According to DFT (r2SCAN), cubic Ce3ThN4 [Pm-3m] has a ΔH_f of -1.72 eV atom⁻¹.
At the DFT (r2SCAN) level, α-ditantalum carbide shows a ΔH_f of -0.70 eV atom⁻¹. Measurements on it find a formation enthalpy of -47.2 kcal/mol (298 K).
At the DFT (r2SCAN) level, monoclinic TlPb2Br4Cl3 [C2/m] shows a ΔH_f of -1.01 eV atom⁻¹.
According to DFT (r2SCAN), K2Cu9S6 [C2] has a ΔH_f of -0.46 eV atom⁻¹.
According to r²SCAN+rVV10, cubic YPd2Bi [Fm-3m] has a ΔH_f of -0.78 eV atom⁻¹.
At the DFT (r2SCAN) level, tetragonal KIr2Sb2 [I4/mmm] shows a ΔH_f of -0.36 eV atom⁻¹.
According to r²SCAN+rVV10, orthorhombic Lu3SbSe6 [Fdd2] has a ΔH_f of -1.62 eV atom⁻¹.
At the DFT (r2SCAN) level, trigonal Na2ZrAs2 [P-3m1] shows a ΔH_f of -0.79 eV atom⁻¹.
At the DFT (r2SCAN) level, orthorhombic PrSmThAl4 [Pmmn] shows a ΔH_f of -0.46 eV atom⁻¹.
At the DFT (r2SCAN) level, rock salt sodium hydride shows a ΔH_f of -0.29 eV atom⁻¹. Experiment gives it a formation enthalpy of -13.7 kcal/mol (rock-salt, 298 K).
According to DFT (r2SCAN), orthorhombic BaSrAl6 [Amm2] has a ΔH_f of -0.25 eV atom⁻¹.
According to DFT (r2SCAN), YCo2Al2C [P4/mmm] has a ΔH_f of -0.29 eV atom⁻¹.
At the r²SCAN+rVV10 level, tetragonal cuprous iodide [P42/mnm] shows a ΔH_f of -0.14 eV atom⁻¹. When CuI (marshite, F-43m) is measured, the formation enthalpy is -67.8 kJ/mol (298 K).
At the DFT (r2SCAN) level, MgRh6Ge4 [P-6m2] shows a ΔH_f of -0.57 eV atom⁻¹.
According to DFT (r2SCAN), Fe2P-type Pt2Ge [P-62m] has a ΔH_f of -0.36 eV atom⁻¹.
At the DFT (r2SCAN) level, cubic NdNi4In [F-43m] shows a ΔH_f of -0.29 eV atom⁻¹.
At the DFT (r2SCAN) level, ErNi2Sn2 [P4/nmm] shows a ΔH_f of -0.46 eV atom⁻¹.
At the DFT (r2SCAN) level, Pb2BiF7 [Imm2] shows a ΔH_f of -2.54 eV atom⁻¹.
According to DFT (r2SCAN), delafossite silver aluminum oxide [R-3m] has a ΔH_f of -2.18 eV atom⁻¹.
According to DFT (r2SCAN), BaAuSn [Imm2] has a ΔH_f of -0.81 eV atom⁻¹.
At the DFT (r2SCAN) level, orthorhombic LaRhZn [Pnma] shows a ΔH_f of -0.70 eV atom⁻¹.
At the r²SCAN+rVV10 level, monoclinic Tl2CdCl4 [P21/m] shows a ΔH_f of -1.26 eV atom⁻¹.
At the r²SCAN+rVV10 level, monoclinic aluminium antimonate [P2/c] shows a ΔH_f of -2.38 eV atom⁻¹.
At the DFT (r2SCAN) level, YRh2Sb [Fm-3m] shows a ΔH_f of -0.74 eV atom⁻¹.